Task: estimate the r2SCAN+rVV10 result for I-42d ZnGeP2(110) on F-43m CuCl(110).
Answer: interface separation energy 1.08 J/m2, minimum distance across the interface d_min 2.17 angstrom and interface dipole Δ 0.116 eV

Q: What does r2SCAN+rVV10 give for YN(100) on K2PtCl4(001)?
A: The interface separation energy is 0.266 J/m2, the minimum distance across the interface d_min is 2.72 angstrom and the interface dipole Δ is 1.81 eV.